r2SCAN molecular dynamics run on clean (100) surface of silicon with buckled dimers in a p(2×2) arrangement, one impact of a neutral 50 eV Ar atom, incident at 0° to the surface normal, trajectory 1.31 Å and 0.90 Å from two Si atoms at 0.7 Å and 1.4 Å below the top respectively, 0 K slab, depth zero at the host's highest atom and increasing inward (remark: one trajectory, not a mean) finished: kinetic energy of the projectile (at 0.8 fs) = 50.02 eV, kinetic energy of the projectile (at 5 fs) = 49.92 eV, kinetic energy of the projectile (at 9.2 fs) = 49.26 eV, kinetic energy of the projectile (at 13.5 fs) = 46.69 eV, kinetic energy of the projectile (at 17.9 fs) = 38.37 eV, kinetic energy of the projectile (at 23.2 fs) = 21.15 eV
r2SCAN molecular dynamics run on (2×1)-reconstructed Si₀.₅Ge₀.₅(100) surface with every dimer atom capped by a single Cl, one impact of a neutral 50 eV Ar atom, θ = 0° from the surface normal, impact parameter b = 1.58 Å (Cl, height 1.9 Å) and 1.82 Å (Si, depth 2.5 Å), T_slab = 0 K, depth = 0 at the topmost host atom, negative above (remark: one trajectory, not a mean) finished: kinetic energy of the projectile (at 27.4 fs) = 38.67 eV, kinetic energy of the projectile (at 32.1 fs) = 40.03 eV, kinetic energy of the projectile (at 61.1 fs) = 11.41 eV, kinetic energy of the projectile (at 168.6 fs) = 2.11 eV, kinetic energy of the projectile (at 336.6 fs) = 0.76 eV, kinetic energy of the projectile (at 543.6 fs) = 0.19 eV
r2SCAN molecular dynamics run on Mo(110) without adsorbates, one impact of a neutral 25 eV Kr atom, normal impact, in-plane distance from the aim point 0.87 Å for outermost-layer Mo and 0.84 Å for Mo at depth 2.1 Å, sample at 0 K, depths referenced to the topmost host atom, negative outward (remark: one trajectory, not a mean) finished: kinetic energy of the projectile (at 51.2 fs) = 4.81 eV, kinetic energy of the projectile (at 77 fs) = 1.62 eV, kinetic energy of the projectile (at 104.4 fs) = 2.66 eV, kinetic energy of the projectile (at 130.3 fs) = 3.02 eV, kinetic energy of the projectile (at 179.2 fs) = 3.09 eV, kinetic energy of the projectile (at 203.5 fs) = 3.07 eV
r2SCAN molecular dynamics run on W(100) without adsorbates, one impact of a neutral 8 eV He atom, normal impact, in-plane distance from the aim point 1.87 Å for outermost-layer W and 0.60 Å for W at depth 1.5 Å, sample at 0 K, depths referenced to the topmost host atom, negative outward (remark: one trajectory, not a mean) finished: kinetic energy of the projectile (at 0.7 fs) = 7.93 eV, kinetic energy of the projectile (at 4 fs) = 7.75 eV, kinetic energy of the projectile (at 7.4 fs) = 7.32 eV, kinetic energy of the projectile (at 10.9 fs) = 6.43 eV, kinetic energy of the projectile (at 14.8 fs) = 4.84 eV, kinetic energy of the projectile (at 20.7 fs) = 1.47 eV
r2SCAN molecular dynamics run on clean (100) surface of germanium with buckled dimers in a p(2×2) arrangement, one impact of a neutral 50 eV Ar atom, incident at 0° to the surface normal, trajectory 0.78 Å and 1.28 Å from two Ge atoms at 3.0 Å and 4.4 Å below the top respectively, 0 K slab, depth zero at the host's highest atom and increasing inward (remark: one trajectory, not a mean) finished: kinetic energy of the projectile (at 26.7 fs) = 32.59 eV, kinetic energy of the projectile (at 30 fs) = 20.41 eV, kinetic energy of the projectile (at 89.8 fs) = 3.08 eV, kinetic energy of the projectile (at 218.1 fs) = 0.56 eV, kinetic energy of the projectile (at 419.1 fs) = 0.84 eV, kinetic energy of the projectile (at 608.1 fs) = 0.88 eV